Sc5Pd2Bi (#140) by r2SCAN meta-GGA -> wavelength (dip in reflectance) 510 nm, reflectance (dip in reflectance) 36 %
La5Co2Zn2 (#64) by r2SCAN meta-GGA -> quadrupole coupling size (Zn) 10.0 MHz, highest NQR line (Zn) 2.98 MHz
Fe3NiRh2 (#65) by HSE06 hybrid DFT -> calculated band gap 0.0 eV
Ca2CuAu4Si3 (#115) by r2SCAN meta-GGA -> colour CIELAB (L*) 77, colour CIELAB (a*) 3, colour CIELAB (b*) -2, colour CIELAB (C*) 4
Ta2Ru3 (#139) by r2SCAN meta-GGA -> electrons per atom (filled shells, Ta 5d) 3.7, band centre from the Fermi level (filled shells, Ta 5d) -3.56 eV, electrons per atom (filled shells, Ru 4d) 7.3, band centre from the Fermi level (filled shells, Ru 4d) -3.09 eV
SrInP (#62) by r2SCAN+rVV10 -> colour CIELAB (L*) 70, colour CIELAB (a*) -4, colour CIELAB (b*) -1, colour CIELAB (C*) 4
Mg5Rh2 (#194) by r2SCAN meta-GGA -> plasma frequency 3.80 eV, rms Fermi velocity 5.47 ×10⁵ m/s, resistivity times mean free path 20.7 ×10⁻¹⁶ Ω m², lowest plasma frequency 3.09 eV, highest plasma frequency 4.93 eV, resistivity times mean free path along best axis 13.7 ×10⁻¹⁶ Ω m²
MgZnSi2As4 (#82) by r2SCAN meta-GGA -> mean Bader charge (Mg) 1.60 e, mean Bader charge (Zn) 0.60 e, mean Bader charge (Si) 1.34 e, mean Bader charge (As) -1.22 e